Simulation summary

Formula, Symmetry, Functional, ΔEf [eV atom⁻¹]
ordered WHf0.5Ti0.5O4, "Pmmm, orthorhombic", r2SCAN, -2.70
β-GaAlO3, "C2/m, monoclinic", MACE-MPA-0 (machine-learned potential), -2.60